Computed values

G-phase Al16Co7Ti6(331) slab / r²SCAN / E_surf 2.1 J m-2
Mn-Ni-Cu-Al compound Mn6Ni5CuAl4 (R3m), (11-20) surface plane / r²SCAN / E_surf 1.7 J m-2
MoGaAg11As3Se16(11-1) slab (Pm) / r²SCAN+rVV10 (remark: perhaps lowered by a distortion) / E_surf 0.4 J m-2
Y-Co-Ga-Al compound Y9Co8Ga2Al5 (Pm), (001) surface plane / r²SCAN / E_surf 1.3 J m-2
K-Pd-Hg compound K3Pd8Hg (P3m1), (10-11) surface plane / r²SCAN / E_surf 0.8 J m-2
Al2SiB2(11-20) slab (P63cm) / r²SCAN / E_surf 1.6 J m-2
silver aluminum tin selenide (AgAlSnSe4) (I-4), (112) surface plane / r²SCAN / E_surf 0.5 J m-2
CaTiN2 (Cmc21), (010) surface / r²SCAN / E_surf 1.3 J m-2
ZnCu3LiSi2S7(010) slab (Cc) / r²SCAN / E_surf 0.5 J m-2
barium vanadium oxide (BaV8O21) (P-1), (011) surface plane / r²SCAN / E_surf 0.3 J m-2
Rb4SrO4(010) slab (Cccm) / r²SCAN / E_surf 0.3 J m-2
Si33C31(100) slab (Pm) / r²SCAN / E_surf 2.2 J m-2
platinum dibismuthide (PtBi2) (I4/mmm), (100) surface plane / r²SCAN+rVV10 / E_surf 0.4 J m-2
TaZnSbO6(110) slab (P42nm) / r²SCAN / E_surf 1.1 J m-2
AlZn2SiPSe4(110) slab (C2221) / r²SCAN / E_surf 0.6 J m-2
BaMgGeO4 (P63), (0001) surface / r²SCAN / E_surf 0.9 J m-2
Bi2GeS4 (R-3m), (0001) surface / r²SCAN+rVV10 / E_surf 0.1 J m-2
rubidium lanthanum indium telluride (RbLa4InTe4) (P2/m), (10-2) surface plane / PBEsol / E_surf 0.5 J m-2
Ac3CsSb2S2(0001) slab (R-3m) / r²SCAN+rVV10 (remark: may be polar) / E_surf 0.8 J m-2
AgMo2P3O12(100) slab (C2/c) / r²SCAN+rVV10 / E_surf 0.9 J m-2
FeSiAsP(010) slab (Pnma), spin-restricted / r²SCAN / E_surf 1.4 J m-2
Zr-Pt-In compound Zr5Pt2In4 (Cmmm), (010) surface plane / r²SCAN / E_surf 1.2 J m-2
strontium aluminum silicide (Sr3Al10Si2) (I4/mmm), (001) surface plane, same orientation, cut at a different position / r²SCAN / E_surf 0.9 J m-2
Co2CuTe (P4mm), (001) surface / r²SCAN / E_surf 0.1 J m-2